Q: What does binary-encounter-Bethe (BEB) theory on G0W0 levels//ωB97X-D3(BJ) give for gaseous SiCl2Br (name: bromodichlorosilyl radical) (remark: not checked against measurements)?
A: The total electron impact ionisation cross-section at 70 eV is 13.9 Å², the total electron impact ionisation cross-section at 100 eV is 13.1 Å², the total electron impact ionisation cross-section at 200 eV is 9.84 Å², the total electron impact ionisation cross-section at 500 eV is 5.53 Å² and the total electron impact ionisation cross-section at 1000 eV is 3.29 Å².

Task: estimate the r2SCAN result for a free-standing [001] NW (diameter 0.59 nm) of tetragonal W<sub>2</sub>N [#141] (18 atoms per unit cell, composition W<sub>12</sub>N<sub>6</sub>).
Answer: broken-bond fraction of the ideal bulk-truncated structure (bulk bonds ≤ 2.53 Å) 28 % and share of atoms with fewer nearest neighbours than in the bulk (ideal cut) 89 %

Q: What does B2GP-PLYP-D3(BJ)//ωB97X-D3(BJ) give for the gas-phase dissociative ionization e⁻ + TiH(iPr)3 → TiH(iPr)2⁺ + iPr + 2 e⁻ (remark: not checked against measurements)?
A: The thermochemical threshold at 0 K is 7.92 eV.

Q: What does r²SCAN+rVV10 give for polar orthorhombic (Pca21) Hf0.25Zr0.75O2 with Al on 6.25% of the cation sites and compensating vacancies on 1.56% of the O sites (stress-free, one quasi-random Zr23Hf7Al2O63 cell, uniform polarization reversal with the polar and spacer layers swapping roles) (remark: not checked against measurements)?
A: The ferroelectric switching energy barrier is 32.7 meV per formula unit, the energy difference between the reversed and initial states at fixed dopant positions is 25.2 meV per formula unit and the half of the polarisation reversal 2P_s along the c-axis is 40.0 μC cm⁻².

Q: What does r²SCAN molecular dynamics give for the recoil ejection of Al from the surface of fluorinated Al<sub>2</sub>O<sub>3</sub>(0001) (α phase) with 5.1 terminal and 5.1 bridging F atoms/nm² (Al given momentum along the outward surface normal, 5 Al-O and 1 Al-F bonds to the rest of the surface, Δz = 3.24 Å below the highest atom, 1.37 nm² cell, 0 K) (remark: not checked against measurements)?
A: The estimated outward kinetic energy of the ejected Al atom after a recoil of 25.42 eV is 1.54 eV.

Task: estimate the HSE06 ΔSCF on r²SCAN+rVV10 geometries result for a surface Hf atom (bonded to 4 O, and to 2 F of the adsorbate; 0.8 Å below the adsorbate-free surface's top heavy atom) beside intact adsorbed SiF4 on bare monoclinic-phase HfO<sub>2</sub> (001) substrate (adsorbate coverage of 0.95 per nm²) (remark: its lab check passed, but had no case like this; the surface is metastable, as it has a lower form; its calibration, in a metal, may not carry over; at best metastable, as a reacted form is lower; a bond of the surface opens; less sure for a transition metal in a compound).
Answer: Hf 4f7/2 core-level binding energy (CLBE, from the surface's pre-adsorption vacuum level, aligned to one measured peak) 22.55 eV

Task: estimate the rev-vdW-DF2 with HSE06 band edges result for ruthenium at an interstitial site (Ru<sub>i</sub>) in rhombohedral BaTiO<sub>3</sub> (chemical potentials referenced to the elemental phases) (remark: a lower state may be missing; not checked against measurements).
Answer: formation energy (E<sub>F</sub> = E<sub>g</sub>/2) 4.94 eV and stable charge state q at midgap E<sub>F</sub> 3 e

Task: estimate the DD-PBE0 on HSE06 geometries result for Ga on Si's site next to Ti on Si's site in 4H-SiC [P63mc] (4H polytype, charge 0, spin 1/2, on the hexagonal site of Si and the quasi-cubic site of Si, about Cs symmetry, nucleus: Si with 4 C at 1.85 to 1.90 Å, 1.85 Å from the atom with the most spin, mean of 2 alike) (remark: probably depends on the cell's size; the isotropic part lacks core polarization).
Answer: isotropic part of the ²⁹Si hyperfine tensor 11.2 MHz and A<sub>dip</sub>(²⁹Si) (A∥ = A<sub>iso</sub> + 2A_dip) -0.24 MHz